Relaxed structures from a DFT study of a Ge vacancy near the interface of HfO2 on Ge(001)

They can include metastable forms and reference structures, such as a clean host or a free molecule. Learned potentials proposed many of the starting structures, and made any amorphous part.

A periodic cell (Ge87H4Hf37O86), relaxed in r2SCAN:
214
Lattice="11.3521 0 0 0 11.3521 0 -0.0988 -0.4446 27.7928" pbc="T T T"
Ge 0.311 2.473 0.46
Ge 8.152 5.521 0.51
Ge 5.858 7.939 0.504
Ge 11.063 8.776 0.451
Ge 2.635 0.097 0.567
Ge 5.077 3.237 0.643
Ge 3.273 5.005 0.665
Ge 8.756 11.304 0.674
Ge 9.788 7.03 1.679
Ge 7.048 9.791 1.712
Ge 4.169 1.387 1.931
Ge 1.416 4.101 1.941
Ge 4.175 6.897 1.937
Ge 1.28 9.924 1.932
Ge 6.904 4.098 2.013
Ge 10.065 1.397 2.062
Ge 11.239 5.608 3.163
Ge 2.734 8.423 3.25
Ge 8.442 8.41 3.248
Ge 5.614 11.217 3.198
Ge 8.453 2.746 3.341
Ge 2.726 2.667 3.443
Ge 5.599 5.588 3.451
Ge 11.331 11.247 3.501
Ge 7.028 1.254 4.684
Ge 9.858 4.223 4.709
Ge 1.306 6.98 4.658
Ge 4.179 9.838 4.684
Ge 4.158 4.129 4.792
Ge 7.032 7.044 4.764
Ge 9.831 9.792 4.753
Ge 1.363 1.307 4.908
Ge 5.616 2.691 6.132
Ge 2.704 5.562 6.125
Ge 11.261 8.371 6.141
Ge 8.415 11.224 6.14
Ge 11.241 2.777 6.183
Ge 8.439 5.613 6.166
Ge 5.583 8.438 6.153
Ge 2.8 11.214 6.227
Ge 4.118 6.992 7.524
Ge 4.229 1.318 7.616
Ge 9.805 1.321 7.562
Ge 7.013 4.143 7.556
Ge 1.321 4.171 7.604
Ge 9.844 6.992 7.619
Ge 1.317 9.784 7.581
Ge 7.018 9.84 7.58
Ge 5.527 5.553 8.933
Ge 5.63 -0.117 9.012
Ge 11.216 -0.125 8.961
Ge 2.745 2.721 9.005
Ge 8.424 2.75 9.011
Ge 11.265 5.578 9.024
Ge 2.717 8.355 8.994
Ge 8.438 8.457 9.021
Ge 6.946 6.985 10.319
Ge 4.114 9.864 10.336
Ge 1.376 1.194 10.366
Ge 7.027 1.331 10.446
Ge 9.883 4.126 10.452
Ge 4.139 4.182 10.451
Ge 1.201 7.059 10.465
Ge 9.917 9.781 10.506
Ge 8.384 5.637 11.737
Ge 5.497 8.408 11.718
Ge 0.035 2.645 11.801
Ge 5.51 2.677 11.846
Ge 2.622 5.616 11.833
Ge 2.464 10.887 11.848
Ge 8.498 -0.063 11.868
Ge 0.178 8.675 12.085
Ge 3.893 1.207 13.033
Ge 7.053 4.113 13.103
Ge 6.897 9.892 13.084
Ge 9.847 7.054 13.16
Ge 3.893 7.203 13.228
Ge 1.27 4.174 13.308
Ge 10.019 1.293 13.369
Ge 5.623 5.716 14.336
Ge 5.285 -0.204 14.413
Ge 10.669 5.121 14.412
Ge 8.998 3.284 14.466
Ge 8.079 8.299 14.46
O 1.423 10.438 14.451
Ge 2.621 9.121 14.643
Ge 2.623 2.58 14.663
O 6.618 7.208 14.772
Ge 0.265 0.255 15.091
O 4.135 10.014 15.341
H 6.096 0.501 15.528
O 1.434 1.55 15.683
H 11.057 5.381 15.861
O 1.879 8.302 16.022
O 3.601 2.815 16.124
O 5.805 5.217 16.081
O 8.617 3.021 16.193
O 7.887 8.776 16.203
O 3.159 5.572 16.33
O 10.901 -0.235 16.62
O 8.379 5.95 16.669
Hf 6.525 7.152 16.885
O 4.718 7.966 17.224
Hf 7.515 4.17 17.387
Hf 2.162 6.887 17.403
O 2.301 10.69 17.435
O 8.331 0.412 17.517
O 4.48 0.668 17.474
O 5.837 3.009 17.522
Hf 4.125 4.34 17.535
Hf 2.576 1.374 17.636
Hf 4.278 9.913 17.59
O 0.385 5.943 17.834
O 10.269 8.548 17.799
O 6.282 10.277 17.857
Hf 6.438 1.112 18.008
Hf 8.377 9.76 18.018
O 2.255 3.353 18.124
Hf 9.771 6.634 18.14
Hf 0.518 9.967 18.144
O 5.916 5.668 18.422
Hf 9.914 1.398 18.519
O 7.792 7.7 18.556
O 0.637 1.089 18.667
O 8.041 2.576 18.842
O 1.919 8.37 18.833
O 10.515 3.454 18.859
O 2.956 5.648 18.888
O 8.413 5.125 18.965
O 10.01 10.69 19.096
Hf 0.915 4.334 19.199
O 4.15 9.885 19.62
O 3.052 1.156 19.747
O 5.911 0.863 19.899
O 4.388 3.708 19.9
Hf 6.916 6.417 19.972
O 7.754 10.117 19.995
O 1.003 10.34 20.032
O 10.216 6.531 20.085
Hf 8.99 3.743 20.41
O 6.06 8.12 20.549
O 9.841 1.509 20.586
O 1.269 2.966 20.73
Hf 2.549 9.097 20.74
Hf 1.335 0.93 20.762
Hf 3.482 5.374 20.83
Hf 5.864 10.215 20.766
Hf 4.575 2.028 20.921
O 1.211 5.491 20.924
Hf 9.398 10.516 21.123
O 7.926 5.299 21.312
O 3.408 7.306 21.305
O 5.428 5.732 21.477
O 10.414 3.916 21.832
Hf 10.996 6.816 21.886
O 9.522 8.663 21.904
O 7.99 2.937 22.076
O 0.936 8.353 22.062
O 4.221 9.523 22.093
O 2.096 10.807 22.067
O 10.945 -0.108 22.284
O 5.439 0.357 22.316
O 3.149 1.724 22.348
O 8.284 0.21 22.422
Hf 5.178 7.721 22.403
O 3.015 4.41 22.517
O 5.326 3.117 22.584
Hf 0.978 3.943 22.564
O 6.769 9.298 22.693
Hf 9.675 1.882 22.778
Hf 6.786 4.482 22.767
O 0.379 2.069 23.322
O 9.555 6.479 23.327
O 6.806 6.747 23.335
Hf 3.657 -0.101 23.366
Hf 0.639 9.887 23.407
O 0.656 5.753 23.467
Hf 8.387 8.213 23.647
Hf 6.783 -0.161 23.898
Hf 3.814 3.265 23.978
O 4.625 7.497 24.322
O 2.466 9.829 24.301
O 9.532 3.401 24.389
O 10.379 9.048 24.405
O 9.433 0.933 24.612
O 1.81 3.697 24.628
O 7.358 4.648 24.687
O 5.027 10.462 24.691
O 4.828 4.754 24.804
O 3.088 1.416 24.855
O 6.875 1.615 24.895
O 8.019 9.889 24.906
Hf 9.338 5.403 25.033
O 0.363 -0.161 25.091
Hf 1.093 1.732 25.226
Hf 6.09 6.322 25.296
Hf 1.429 5.714 25.427
O 8.14 7.048 25.45
Hf 3.656 8.837 25.601
Hf 9.8 10.574 25.609
O 2.194 7.491 25.706
Hf 8.473 2.339 25.768
O 10.975 5.713 26.115
O 11.001 2.371 26.596
O 5.229 7.822 26.651
O 8.627 4.126 26.916
O 2.515 4.875 26.889
H 0.266 7.963 26.923
O 8.586 0.532 26.987
H 5.424 2.406 27.014
O 3.31 9.984 27.195
O 1.525 0.947 27.507
O 6.68 6.047 27.552
O 9.867 9.721 27.578

A periodic cell (Ge87H4Hf37O86), relaxed in r2SCAN:
214
Lattice="11.3521 0 0 0 11.3521 0 -0.0988 -0.4446 27.7928" pbc="T T T"
Ge 0.359 2.417 0.504
Ge 8.177 5.499 0.537
Ge 5.878 7.92 0.495
Ge 11.138 8.734 0.482
Ge 2.664 0.028 0.631
Ge 5.138 3.199 0.632
Ge 3.307 4.97 0.595
Ge 8.817 11.258 0.7
Ge 9.858 6.992 1.694
Ge 7.106 9.754 1.719
Ge 4.233 1.348 1.933
Ge 1.492 4.068 1.936
Ge 4.222 6.845 1.931
Ge 6.958 4.05 2.034
Ge 1.341 9.858 2.009
Ge 10.11 1.365 2.094
Ge 11.33 5.577 3.169
Ge 5.698 11.198 3.204
Ge 2.82 8.362 3.287
Ge 8.519 8.385 3.254
Ge 2.816 2.656 3.445
Ge 8.521 2.715 3.374
Ge 5.67 5.559 3.455
Ge 0.042 11.232 3.533
Ge 7.101 1.226 4.715
Ge 9.953 4.202 4.719
Ge 1.397 6.931 4.693
Ge 4.279 9.806 4.69
Ge 4.248 4.101 4.812
Ge 7.126 7.013 4.767
Ge 9.9 9.771 4.78
Ge 1.453 1.295 4.911
Ge 0.017 8.358 6.145
Ge 5.714 2.676 6.162
Ge -0.004 2.771 6.196
Ge 2.828 5.536 6.165
Ge 8.554 5.601 6.18
Ge 5.703 8.419 6.164
Ge 2.904 11.194 6.212
Ge 8.492 11.204 6.179
Ge 4.258 6.985 7.548
Ge 4.326 1.273 7.617
Ge 9.904 1.321 7.558
Ge 1.448 4.148 7.634
Ge 7.118 4.149 7.566
Ge 9.973 6.993 7.628
Ge 1.443 9.767 7.575
Ge 7.107 9.808 7.637
Ge -0.008 -0.119 8.919
Ge 2.897 2.691 9.025
Ge 8.525 2.748 9.008
Ge 0.07 5.594 9.034
Ge 5.69 5.577 8.984
Ge 2.869 8.36 9.007
Ge 8.589 8.434 9.067
Ge 5.702 11.204 9.064
Ge 1.449 1.21 10.347
Ge 7.115 1.315 10.424
Ge 4.281 4.181 10.443
Ge 10.005 4.162 10.391
Ge 7.1 7.017 10.416
Ge 1.403 7.075 10.494
Ge 4.208 9.815 10.451
Ge 10.017 9.877 10.484
Ge 0.076 2.64 11.753
Ge 5.637 2.665 11.838
Ge 8.631 5.644 11.778
Ge 8.648 0.031 11.889
Ge 2.788 5.556 11.873
Ge 5.716 8.47 11.866
Ge 2.534 10.946 11.881
Ge 0.328 8.758 11.991
Ge 4.006 1.251 13.103
Ge 7.421 3.909 13.099
Ge 1.367 4.098 13.235
Ge 4.359 6.887 13.223
Ge 7.107 10.024 13.21
Ge 10.099 7.119 13.258
Ge 10.298 1.177 13.377
Ge 6.139 5.527 14.258
Ge 10.883 5.124 14.446
Ge 5.516 0.019 14.496
Ge 9.345 3.154 14.502
Ge 8.341 8.387 14.55
Ge 2.724 2.642 14.717
O 7.062 7.077 14.701
Ge 0.69 0.004 15.258
O 4.465 10.305 15.381
H 6.293 0.966 15.46
Ge 3.795 7.523 15.512
O 1.652 1.6 15.79
O 3.821 3.452 15.782
H -0.021 5.346 15.88
O 6.074 5.162 16.031
O 9.009 2.857 16.279
O 2.616 8.552 16.338
O 8.207 8.663 16.342
O 3.19 6.053 16.37
O 10.815 0.022 16.633
O 5.099 8.102 16.609
O 8.574 5.843 16.82
Hf 6.779 7.011 16.859
O 11.277 8.166 17.093
O 7.978 0.331 17.209
Hf 7.636 4.011 17.334
Hf 4.006 10.01 17.331
O 4.257 0.742 17.447
O 5.811 3.1 17.542
O 2.005 10.71 17.516
Hf 4.099 4.469 17.553
Hf 1.688 7.111 17.581
O 2.25 3.393 17.947
O 0.199 5.771 17.862
Hf 6.252 1.147 17.968
Hf 2.336 1.34 17.984
Hf 9.802 1.541 17.98
Hf 9.835 6.968 18.133
Hf 8.087 9.886 18.16
Hf 0.129 9.993 18.2
O 6.015 10.265 18.156
O 5.585 5.903 18.334
O 7.666 7.631 18.573
O 0.441 1.278 18.744
O 8.04 2.37 18.711
O 10.363 3.494 18.801
O 2.723 5.708 18.812
O 9.674 -0.214 18.95
O 9.807 8.859 18.975
Hf 0.848 4.284 19.144
O 7.881 4.861 19.06
O 1.598 8.392 19.052
O 3.854 9.814 19.444
O 4.221 3.787 19.815
O 5.699 0.976 19.851
O 2.818 1.136 19.938
O 10.037 6.304 19.975
Hf 6.711 6.375 19.96
O 7.631 10.212 20.13
O 0.486 10.403 20.148
Hf 9.028 3.849 20.445
O 5.95 8.169 20.523
Hf 5.598 10.241 20.49
O 1.217 3.028 20.732
Hf 3.311 5.481 20.784
Hf 2.358 9.17 20.787
O 10.098 1.721 20.877
Hf 4.411 2.115 20.927
O 1.176 5.536 20.853
Hf 0.817 1.013 20.958
Hf 9.501 10.285 20.954
O 3.296 7.398 21.298
O 7.849 5.4 21.351
O 5.297 5.78 21.459
O 10.405 4.449 21.783
Hf 10.795 6.689 21.826
O 9.399 8.495 21.868
O 0.784 8.298 22.019
O 4.142 9.603 21.975
O 8.015 2.993 22.057
O 1.922 10.867 22.084
O 5.358 0.358 22.243
O 10.779 -0.274 22.396
O 8.303 0.064 22.399
Hf 5.109 7.775 22.389
O 3.142 1.789 22.466
Hf 0.89 4.023 22.528
O 2.938 4.458 22.488
O 5.26 3.162 22.559
Hf 9.45 1.69 22.791
Hf 6.73 4.515 22.762
O 6.678 9.193 22.829
O 0.309 2.021 23.063
Hf 3.577 -0.089 23.33
O 9.48 6.443 23.392
O 6.695 6.697 23.35
Hf 0.593 9.748 23.435
O 0.659 5.849 23.465
Hf 8.323 8.183 23.687
Hf 6.713 -0.255 23.764
Hf 3.667 3.258 23.953
O 2.489 9.689 24.184
O 4.545 7.493 24.318
O 9.607 3.409 24.427
O 10.33 8.939 24.439
O 1.64 3.68 24.568
O 7.226 1.525 24.692
O 7.322 4.624 24.686
O 4.946 10.528 24.679
O 9.806 0.966 24.756
O 4.759 4.721 24.804
O 2.843 1.389 24.854
O 8.042 9.941 24.892
Hf 0.829 1.669 25.044
Hf 9.273 5.39 25.071
O 0.452 -0.346 25.154
Hf 6.009 6.282 25.27
Hf 1.365 5.718 25.4
O 8.048 7.042 25.476
Hf 3.608 8.818 25.595
Hf 9.829 10.486 25.634
Hf 8.64 2.296 25.809
O 2.139 7.487 25.774
O 10.935 5.726 26.138
O 11.011 2.337 26.668
O 5.203 7.779 26.658
O 2.526 4.83 26.835
O 8.625 4.103 26.942
O 8.623 0.47 27.021
H 5.531 2.348 27.023
H 0.396 7.952 26.974
O 3.312 9.946 27.225
O 6.698 6.019 27.61
O 9.926 9.662 27.623
O 1.473 0.803 27.65

A periodic cell (Ge87H4Hf37O86), relaxed in r2SCAN:
214
Lattice="11.3521 0 0 0 11.3521 0 -0.0988 -0.4446 27.7928" pbc="T T T"
Ge 0.29 2.471 0.462
Ge 8.139 5.521 0.509
Ge 5.849 7.933 0.512
Ge 11.06 8.762 0.46
Ge 2.614 0.11 0.564
Ge 5.063 3.23 0.634
Ge 3.264 4.996 0.666
Ge 8.757 11.282 0.684
Ge 9.78 7.023 1.684
Ge 7.039 9.781 1.717
Ge 4.158 1.383 1.93
Ge 1.405 4.097 1.94
Ge 4.17 6.884 1.939
Ge 1.272 9.924 1.933
Ge 6.894 4.086 2.003
Ge 10.059 1.385 2.068
Ge 11.233 5.602 3.166
Ge 2.732 8.417 3.241
Ge 5.602 11.209 3.196
Ge 8.445 2.74 3.338
Ge 8.435 8.402 3.254
Ge 2.715 2.66 3.445
Ge 5.597 5.575 3.453
Ge 11.326 11.239 3.509
Ge 7.021 1.245 4.678
Ge 9.855 4.213 4.707
Ge 1.307 6.976 4.653
Ge 4.175 9.821 4.681
Ge 4.155 4.116 4.795
Ge 7.031 7.03 4.769
Ge 9.823 9.784 4.759
Ge 1.359 1.298 4.913
Ge 5.612 2.671 6.135
Ge 2.707 5.558 6.123
Ge 11.262 8.363 6.136
Ge 8.402 11.218 6.143
Ge 11.238 2.772 6.185
Ge 8.445 5.602 6.17
Ge 5.582 8.426 6.155
Ge 2.796 11.195 6.221
Ge 7.01 4.134 7.548
Ge 4.119 6.983 7.531
Ge 4.227 1.279 7.611
Ge 9.796 1.316 7.561
Ge 1.329 4.162 7.599
Ge 9.861 6.984 7.617
Ge 1.308 9.777 7.583
Ge 7.012 9.829 7.588
Ge 5.537 5.538 8.93
Ge 11.206 -0.123 8.961
Ge 2.756 2.699 8.979
Ge 8.418 2.744 9.012
Ge 11.294 5.582 9.027
Ge 2.714 8.352 8.995
Ge 8.448 8.444 9.009
Ge 5.608 11.197 9.036
Ge 6.953 6.995 10.302
Ge 1.392 1.178 10.352
Ge 7.009 1.316 10.439
Ge 4.138 4.145 10.421
Ge 9.89 4.138 10.432
Ge 4.113 9.81 10.387
Ge 1.256 7.028 10.492
Ge 9.929 9.764 10.51
Ge 8.399 5.648 11.711
Ge 0.053 2.657 11.77
Ge 5.525 2.682 11.848
Ge 2.761 5.633 11.834
Ge 5.425 8.26 11.756
Ge 8.453 -0.099 11.858
Ge 2.425 10.861 11.861
Ge 0.228 8.688 12.082
Ge 3.838 1.237 13.017
Ge 6.819 9.849 13.043
Ge 7.046 4.16 13.102
Ge 9.858 7.09 13.129
Ge 1.283 4.223 13.241
Ge 9.905 1.403 13.296
Ge 3.785 7.234 13.414
Ge 5.594 5.726 14.278
Ge 5.25 -0.174 14.369
Ge 8.973 3.375 14.435
Ge 10.692 5.162 14.377
Ge 8.072 8.327 14.433
O 1.139 10.622 14.483
Ge 2.591 2.648 14.66
O 6.65 7.19 14.767
Ge 0.035 0.53 15.143
O 4.058 10.074 15.395
H 6.048 0.491 15.528
Ge 2.296 9.826 15.478
O 1.365 1.665 15.737
H 11.08 5.406 15.83
O 1.651 8.329 16.039
O 3.572 2.843 16.149
O 5.806 5.219 16.075
O 8.631 3.038 16.177
O 7.895 8.787 16.209
O 3.143 5.621 16.343
O 10.811 -0.086 16.705
O 8.388 5.962 16.669
Hf 6.546 7.142 16.841
O 4.755 8.008 17.215
O 2.238 10.651 17.156
Hf 7.516 4.176 17.35
Hf 2.114 6.9 17.409
O 8.31 0.423 17.547
O 4.444 0.673 17.515
O 5.828 3.024 17.521
Hf 4.147 4.403 17.525
Hf 2.562 1.469 17.639
Hf 4.401 9.916 17.676
O 10.274 8.577 17.832
O 0.366 5.958 17.852
O 6.311 10.299 17.863
Hf 6.433 1.154 18.027
Hf 8.383 9.766 18.021
Hf 9.745 6.639 18.147
O 2.261 3.394 18.152
Hf 0.449 9.988 18.178
O 5.891 5.688 18.419
Hf 9.915 1.406 18.501
O 7.799 7.709 18.557
O 0.676 1.077 18.658
O 8.032 2.585 18.829
O 10.512 3.451 18.849
O 1.949 8.437 18.801
O 8.402 5.128 18.95
O 2.946 5.693 18.892
O 10.01 10.703 19.125
Hf 0.893 4.355 19.218
O 3.051 1.177 19.729
O 4.162 9.921 19.656
O 5.914 0.874 19.917
O 4.383 3.722 19.91
Hf 6.898 6.432 19.961
O 7.75 10.12 19.996
O 1.032 10.363 20.019
O 10.207 6.517 20.087
Hf 8.977 3.749 20.403
O 9.831 1.523 20.583
O 6.051 8.136 20.553
O 1.256 2.978 20.732
Hf 1.359 0.95 20.789
Hf 3.472 5.38 20.832
Hf 2.55 9.103 20.761
Hf 5.891 10.235 20.831
Hf 4.57 2.041 20.931
O 1.204 5.505 20.928
Hf 9.38 10.527 21.147
O 7.909 5.309 21.295
O 3.399 7.314 21.308
O 5.414 5.742 21.48
O 10.403 3.937 21.824
Hf 10.978 6.819 21.895
O 9.511 8.664 21.905
O 0.924 8.36 22.044
O 7.976 2.949 22.066
O 4.218 9.53 22.108
O 2.094 10.799 22.071
O 10.946 -0.114 22.275
O 5.432 0.379 22.345
O 3.114 1.711 22.316
O 8.262 0.226 22.427
Hf 5.169 7.725 22.41
O 3.001 4.412 22.518
O 5.307 3.125 22.601
Hf 0.962 3.953 22.573
O 6.763 9.321 22.692
Hf 9.659 1.897 22.783
Hf 6.776 4.495 22.758
O 0.366 2.073 23.316
O 9.541 6.478 23.331
O 6.798 6.766 23.327
Hf 3.648 -0.095 23.383
Hf 0.633 9.884 23.412
O 0.65 5.765 23.465
Hf 8.378 8.212 23.654
Hf 6.778 -0.143 23.938
Hf 3.799 3.288 23.995
O 4.617 7.503 24.323
O 2.464 9.824 24.298
O 9.512 3.402 24.383
O 10.377 9.042 24.402
O 9.44 0.923 24.604
O 1.788 3.7 24.629
O 7.33 4.673 24.67
O 5.023 10.476 24.704
O 3.077 1.426 24.842
O 4.794 4.769 24.827
O 6.894 1.622 24.928
O 8.017 9.89 24.909
Hf 9.313 5.401 25.045
O 0.363 -0.164 25.085
Hf 1.077 1.731 25.237
Hf 6.077 6.331 25.305
Hf 1.415 5.716 25.439
O 8.128 7.059 25.449
Hf 3.642 8.834 25.617
Hf 9.801 10.565 25.618
O 2.182 7.493 25.708
Hf 8.511 2.32 25.802
O 10.956 5.709 26.111
O 10.958 2.356 26.588
O 5.216 7.827 26.656
O 8.613 4.135 26.896
O 2.49 4.871 26.89
H 0.261 7.95 26.932
O 8.596 0.513 26.988
H 5.401 2.399 27.003
O 3.282 10.001 27.181
O 1.512 0.966 27.482
O 6.669 6.046 27.536
O 9.866 9.706 27.573

A periodic cell (Ge87H4Hf37O86, charge +1, net moment 1 μB), relaxed in r2SCAN:
214
Lattice="11.3521 0 0 0 11.3521 0 -0.0988 -0.4446 27.7928" pbc="T T T"
Ge 0.296 2.46 0.466
Ge 8.144 5.517 0.521
Ge 5.849 7.935 0.514
Ge 11.058 8.766 0.455
Ge 2.62 0.089 0.585
Ge 5.071 3.222 0.644
Ge 3.269 4.992 0.658
Ge 8.753 11.289 0.673
Ge 9.783 7.024 1.685
Ge 7.04 9.784 1.715
Ge 4.158 1.378 1.938
Ge 1.408 4.093 1.934
Ge 4.166 6.881 1.938
Ge 6.894 4.085 2.017
Ge 1.265 9.912 1.951
Ge 10.05 1.385 2.067
Ge 11.234 5.596 3.159
Ge 2.726 8.403 3.25
Ge 8.43 8.402 3.249
Ge 5.603 11.205 3.195
Ge 8.441 2.731 3.343
Ge 2.712 2.661 3.442
Ge 5.589 5.574 3.455
Ge 11.309 11.24 3.514
Ge 7.011 1.24 4.682
Ge 9.851 4.212 4.702
Ge 1.298 6.963 4.659
Ge 4.17 9.819 4.678
Ge 4.146 4.115 4.794
Ge 7.026 7.031 4.763
Ge 9.805 9.783 4.764
Ge 1.352 1.301 4.909
Ge 5.604 2.673 6.128
Ge 2.701 5.551 6.128
Ge 5.572 8.421 6.148
Ge 11.251 8.357 6.128
Ge 11.23 2.772 6.18
Ge 8.433 5.596 6.158
Ge 2.786 11.19 6.211
Ge 8.38 11.213 6.153
Ge 9.786 1.316 7.545
Ge 7.003 4.129 7.541
Ge 4.121 6.976 7.526
Ge 4.216 1.282 7.596
Ge 1.314 4.166 7.604
Ge 9.841 6.981 7.603
Ge 1.3 9.768 7.566
Ge 6.976 9.824 7.599
Ge 11.192 -0.133 8.927
Ge 5.535 5.533 8.929
Ge 5.582 -0.138 9.048
Ge 2.748 2.692 8.966
Ge 8.409 2.739 8.997
Ge 11.254 5.576 9.023
Ge 2.706 8.342 8.976
Ge 8.428 8.429 9.001
Ge 1.325 1.214 10.314
Ge 6.95 6.975 10.318
Ge 7.016 1.315 10.433
Ge 4.138 4.132 10.406
Ge 9.858 4.131 10.432
Ge 4.057 9.812 10.383
Ge 1.241 7.035 10.466
Ge 9.86 9.813 10.469
Ge 8.416 5.646 11.74
Ge 5.503 8.374 11.72
Ge -0.003 2.631 11.771
Ge 5.523 2.664 11.82
Ge 2.632 5.516 11.787
Ge 2.393 10.937 11.815
Ge 8.467 -0.068 11.887
Ge 0.134 8.674 11.983
Ge 3.894 1.207 13.033
Ge 7.104 4.071 13.109
Ge 3.948 7.039 13.145
Ge 6.862 9.871 13.097
Ge 9.874 7.061 13.226
Ge 1.26 4.124 13.278
Ge 10.066 1.233 13.354
O 2.697 8.158 13.781
Ge 10.705 5.098 14.427
Ge 5.685 5.647 14.356
Ge 5.224 11.115 14.422
Ge 9.045 3.237 14.483
Ge 8.072 8.305 14.478
Ge 2.637 2.569 14.654
O 6.636 7.18 14.765
Ge 2.275 9.483 14.908
Ge 0.437 0.05 15.016
O 4.007 10.081 15.378
H 6.036 0.49 15.512
O 1.524 1.427 15.626
H 11.123 5.346 15.868
O 3.595 2.868 16.105
O 5.827 5.202 16.105
O 8.598 3.025 16.191
O 7.882 8.786 16.205
O 3.177 5.663 16.34
O 1.573 8.522 16.262
O 10.997 10.953 16.513
O 8.389 5.952 16.668
Hf 6.514 7.169 16.895
O 4.736 8.038 17.186
Hf 7.502 4.181 17.386
Hf 2.12 6.919 17.42
O 8.375 0.441 17.531
O 4.5 0.724 17.501
Hf 4.111 4.383 17.547
O 2.338 10.717 17.47
O 5.826 3.037 17.554
Hf 4.324 9.974 17.625
Hf 2.579 1.401 17.664
O 0.368 5.957 17.823
O 10.233 8.524 17.849
O 6.315 10.336 17.839
Hf 6.467 1.149 18.048
Hf 8.397 9.781 18.029
O 2.243 3.389 18.103
Hf 0.549 9.886 18.093
Hf 9.744 6.616 18.161
O 5.857 5.719 18.424
O 0.62 1.158 18.629
Hf 9.915 1.436 18.577
O 7.766 7.712 18.557
O 8.04 2.6 18.867
O 10.489 3.512 18.871
O 2.92 5.672 18.891
O 1.929 8.336 18.899
O 8.345 5.15 18.974
O 10.042 10.694 19.096
Hf 0.909 4.356 19.212
O 4.175 9.908 19.639
O 3.035 1.185 19.76
O 5.913 0.887 19.927
O 4.364 3.737 19.902
Hf 6.876 6.439 19.982
O 7.755 10.141 19.989
O 1.057 10.375 19.976
O 10.214 6.427 20.104
Hf 8.996 3.818 20.432
O 9.874 1.534 20.612
O 6.059 8.149 20.572
O 1.258 2.979 20.729
Hf 1.296 0.932 20.756
Hf 3.464 5.403 20.84
Hf 2.555 9.126 20.756
Hf 5.878 10.244 20.808
Hf 4.561 2.057 20.929
O 1.223 5.504 20.939
Hf 9.401 10.506 21.126
O 7.912 5.346 21.33
O 3.407 7.329 21.326
O 5.415 5.754 21.49
O 10.415 3.954 21.857
Hf 10.995 6.812 21.896
O 9.509 8.647 21.889
O 0.924 8.371 22.048
O 7.996 2.971 22.075
O 4.224 9.547 22.112
O 2.093 10.833 22.072
O 10.957 -0.118 22.26
O 5.442 0.38 22.343
O 8.289 0.218 22.421
O 3.158 1.749 22.374
Hf 5.17 7.74 22.421
O 3.017 4.428 22.527
O 5.328 3.137 22.587
Hf 0.982 3.949 22.569
O 6.771 9.321 22.704
Hf 9.659 1.9 22.784
Hf 6.779 4.506 22.778
O 0.371 2.071 23.313
O 9.558 6.487 23.342
Hf 3.657 -0.083 23.381
O 6.8 6.768 23.35
Hf 0.645 9.893 23.407
O 0.664 5.77 23.471
Hf 8.386 8.219 23.655
Hf 6.784 -0.149 23.919
Hf 3.812 3.274 23.983
O 4.619 7.509 24.338
O 2.471 9.831 24.301
O 9.531 3.405 24.402
O 10.377 9.055 24.394
O 9.434 0.933 24.613
O 1.8 3.703 24.627
O 7.359 4.666 24.695
O 5.028 10.481 24.71
O 4.833 4.767 24.804
O 3.074 1.426 24.874
O 6.883 1.629 24.913
O 8.021 9.893 24.917
Hf 9.335 5.412 25.044
O 0.365 -0.158 25.088
Hf 1.081 1.741 25.217
Hf 6.088 6.332 25.305
Hf 1.427 5.722 25.429
O 8.141 7.058 25.463
Hf 3.649 8.844 25.612
Hf 9.804 10.574 25.61
O 2.187 7.5 25.723
Hf 8.487 2.339 25.785
O 10.977 5.714 26.125
O 10.987 2.359 26.604
O 5.223 7.826 26.666
O 8.624 4.127 26.93
O 2.522 4.868 26.882
H 0.281 7.959 26.936
O 8.589 0.522 26.995
H 5.421 2.38 27.021
O 3.295 9.978 27.216
O 1.501 0.927 27.529
O 6.677 6.049 27.568
O 9.868 9.71 27.583
